Simulation summary

Calculations on intermetallic YFe3Co2 in P6/mmm with r2SCAN yield a single-crystal elastic constant C11 of 198 GPa, a single-crystal elastic constant C12 of 93.3 GPa, a single-crystal elastic constant C13 of 99.1 GPa, a single-crystal elastic constant C33 of 274 GPa and a single-crystal elastic constant C44 of 74.5 GPa.